DFT results

Compound	Case	Functional	Remark	Result
InGaZnO4 quenched into the amorphous state at 270 K ps⁻¹	Ga atom (bonded to 5 O at 1.85 to 2.03 Å) (the higher in coupling of 2 such), defect-free, quenched sample 3	r²SCAN	such values missed their lab check; a learned potential made the glass; the sign means little, as η is near 1	quadrupole coupling C_Q of ⁷¹Ga 11.6 MHz; field-gradient asymmetry η 1
(0001)-oriented α-Al2O3 with a hydroxylated surface, 15.3 bridge-bonded OH per nm²	reaction O-AlMe2* + H2O2 → O-AlMe(OMe)* + H2O (oxidant's insertion; following O-H* + AlMe3 → O-AlMe2* + CH4; the grafted Al is bonded to one O and one OH of the surface), 1.37 nm² cell	transition-state theory on HSE06-D3(BJ)//r²SCAN+rVV10	not checked against measurements	log10 of the rate of crossing the barrier in s⁻¹ (from the gas at 1 Torr, per free site, 100 °C) 0.8; log10 of the rate of crossing the barrier in s⁻¹ (from the gas at 1 Torr, per free site, 200 °C) 0.9; log10 of the rate of crossing the barrier in s⁻¹ (from the gas at 1 Torr, per free site, 300 °C) 1.0; log10 of the rate of crossing the barrier in s⁻¹ (from the gas at 1 Torr, per free site, 400 °C) 1.1; log10 of the rate constant of crossing the barrier in s⁻¹ (from the adsorbed state, 100 °C) 4.8; log10 of the rate constant of crossing the barrier in s⁻¹ (from the adsorbed state, 200 °C) 6.7
isolated neutral Mg–W diatomic system	lowest electronic state found, head-on collision, by centre-of-mass energy	scalar-relativistic PBE0	not checked against measurements; lacks spin-orbit coupling, which matters here	distance of closest approach (at 1 eV) 2.140 Å; distance of closest approach (at 3 eV) 1.949 Å; distance of closest approach (at 10 eV) 1.633 Å; distance of closest approach (at 30 eV) 1.315 Å; distance of closest approach (at 100 eV) 1.020 Å
the (11-23)[1-100] symmetric tilt grain boundary in hcp Ru	-	GGA-PBEsol	not checked against measurements	work of separation 5.49 J/m²